At the hybrid DFT (HSE06) level, a neutral Ac vacancy in AcAuAsH (P3m1) (32-atom cell, from the pure elements) (remark: doubtful: it includes the strain energy of another functional's geometry) shows a formation energy of 6.26 eV.

At the DFT (r2SCAN) level, the neutral Ni self-interstitial (Ni_i) in Ni2TeY2 (P-6m2) (35-atom cell, from the pure elements) shows a formation energy of 0.59 eV.